First-principles data

aqueous [Ce(C2H3O3)(H2O)7]²⁺ ion, dodecahedral, doublet, ligand bound by 1 carboxyl O, protonated at alcohol O; ligand, in any protonation state: glycolate by ωB97M-V/SMD//B3LYP-D4 with no outer waters → Ce IAO atomic charge 1.54 e, intrinsic atomic orbital charge on the glycolate ligand -0.64 e, average H2O ligand charge (IAO) 0.16 e, maximum hydrogen IAO charge 0.431 e, electron spin population at the cerium centre 1.01